DFT results

* trigonal NbTa2Hf3N6 (P3m1, No. 156), N-site C (site 4 of 6), 1 in 24: DFT-r2SCAN energy of substitution 1.3 eV
* rhombohedral Al5Ag2Ni (R3m, No. 160), Ag-site Au (next to 6 Ag and 6 Al), 1 in 8: WC (remark: doubtful: it includes the strain energy of another functional's geometry) energy of substitution -0.5 eV
* tetragonal ZnNiPt2 (I4/mmm, No. 139), Pt-site Au, 1 in 16: DFT-r2SCAN energy of substitution 0.4 eV
* copper(III) fluoride, F-site O in a sheet, 1 in 24: DFT-r2SCAN energy of substitution 2.7 eV
* monoclinic Ni3TiSi8 (C2/m, No. 12), Si-site As (site 2 of 4), 1 in 24: DFT-r2SCAN energy of substitution 0.9 eV
* hexagonal AuLaSb (P6_3/mmc, No. 194), Sb-site Sn, 1 in 12: optB86b-vdW (remark: doubtful: it includes the strain energy of another functional's geometry) energy of substitution 0.5 eV
* Ba2TiO4 (P21/c), Ga substituting for Ti, 1 in 4: DFT-HSE06 energy of substitution 6.4 eV
* tilasite (MgCaAsO4F), Ca-site Na, 1 in 4: DFT-HSE06 energy of substitution 5.9 eV